Calculated properties

Task: estimate the DFT (PBE) result for ordered Zr0.5Ti0.5Si2 in F222 (shear strain of +3% between the [100] and [010] directions).
Answer: density of states within about 0.2 eV of the Fermi energy 0.356 states/eV per atom, E(ε) − E(0) 4.178 meV per atom and τ_shear 2.886 GPa

Q: What does PET-OMat-S (machine-learned potential) give for natisite-type Li2TiGeO5 (at 10 GPa)?
A: The V/N is 10.1 Å³/atom.

Q: What does DFT (PBEsol) give for Fe3Co2Mn in P-3m1 (-1% biaxial strain in the (10-10) plane) (remark: doubtful)?
A: The density of states within about 0.2 eV of the Fermi energy is 0.947 states/eV per atom and the spin polarisation near the Fermi level is 35.40 %.

Q: What does r2SCAN meta-GGA give for TiSi in P4/nmm?
A: The lowest optical-branch frequency at the BZ center (negative for an imaginary mode) is -107.3 1/cm.

As measured, WS2 (P63/mmc) has a bulk modulus of 61 GPa.
Q: What does DFT-LDA give for 2H-WS2 in P63/mmc?
A: The B0 is 70 GPa.

Q: What does DFT (PBEsol) give for an isolated sheet of WCrO6?
A: The lowest optical-branch frequency at the BZ center (negative for an imaginary mode) is -84.64 1/cm.

Q: What does DFT (PBE) give for AsTe in Fm-3m (remark: without LO-TO splitting)?
A: The highest Γ-point phonon frequency is 135 1/cm.

Q: What does DFT (PBE) give for GeSi2 in C2/m?
A: The mean distance between the germanium site and the 4 closest atoms is 2.442 Å.